Computed values

Ca<sub>6</sub>Li<sub>7</sub> in R-3m, No. 166 by r2SCAN+rVV10 => magnetization M 0.00 Bohr magnetons per atom
Li2PdTeO6 in R3 by DD-r2SCANH with spin-orbit coupling => E<sub>g</sub>^dir − E<sub>g</sub> (DD-r2SCANH) 0.00 eV
Sc<sub>4</sub>N<sub>2</sub>S<sub>3</sub> in C2/m, No. 12 by r2SCAN+rVV10 => magnetization M 0.00 Bohr magnetons per atom
RbCs<sub>2</sub>Cl<sub>3</sub> in P-3m1, No. 164 by r2SCAN+rVV10 => formation energy -2.29 eV per atom
ordered Ba<sub>0.5</sub>Sr<sub>0.5</sub>O in P6<sub>3</sub>/mmc, No. 194 by GGA-PBE => mass per unit volume 5.57 g/cm³, ΔE vs. competing phases 18 meV atom⁻¹, cohesive energy (E<sub>coh</sub>) 5.04 eV per atom
CaGeSiO5 in C2/c by r²SCAN => mass per unit volume 4.24 g/cm³, cohesive energy (E<sub>coh</sub>) 5.85 eV per atom
Pd<sub>3</sub>Fe in Pmmn, No. 59 by r²SCAN => largest atomic magnetic moment 3.54 μ_B, μ<sub>0M</sub> 0.86 T, magnitude of the spin polarisation of the Fermi-level density of states 31 %, E(lowest non-FM order) − E(FM) 97.9 meV per magnetic atom [experiment: Pd3Fe (Cu3Au type, Pm-3m): ordered moment 2.72 μB (for Fe, ordered state); Pd3Fe (Cu3Au type, Pm-3m): saturation moment per atom 1.1 μB (polycrystal, atomically ordered, extrapolated to 0 K, magnetisation)]
GaMnCoO<sub>4</sub> in Imma, No. 74 by r2SCAN+U+rVV10 => energy lowering from the most stable collinear to a spiral spin structure 0.0 meV per magnetic atom, twist rate of the spin spiral 0 ° per nm, deviation from collinearity of the nearest mutually rotated spins in the spin spiral 0.00 deg
FeMn<sub>2</sub>KS<sub>4</sub> in P2/c, No. 13 by r²SCAN => formation energy -1.02 eV per atom
InBa<sub>3</sub>N in C2/m, No. 12 by r2SCAN+rVV10 => mass per unit volume 5.10 g/cm³, cohesive energy (E<sub>coh</sub>) 3.46 eV per atom, total DOS at the Fermi energy 0.408 per eV per atom
strontium manganese trioxide in P6<sub>3</sub>/mmc, No. 194 by r2SCAN+U => largest atomic magnetic moment 2.52 μ_B, μ<sub>0M</sub> 0.00 T, E(lowest non-FM order) − E(FM) -115 meV per magnetic atom [experiment: SrMnO3 (cubic, Pm-3m): ordered moment 2.6 μB (for Mn, 77 K)]
Sn<sub>4</sub>AgCs<sub>3</sub> in Pmmn, No. 59 by HSE => calculated E<sub>g</sub> 1.09 eV
CoKO<sub>2</sub> in Cmcm, No. 63 by r2SCAN+rVV10 => shear modulus 21 GPa, elastic modulus (E) 53 GPa
cubic perovskite CsCaBr3 in Pm-3m by r2SCAN+rVV10 => magnetization M 0.00 Bohr magnetons per atom
yttrium nickelate in Pnma, No. 62 by GGA-PBE => calculated E<sub>g</sub> 0.00 eV
tungsten(IV) telluride in Pa-3, No. 205 by r2SCAN+rVV10 => formation energy 0.26 eV per atom [experiment: WTe2 (Pmn21): formation enthalpy -38 kJ/mol (single crystal, 298.15 K, fluorine combustion calorimetry)]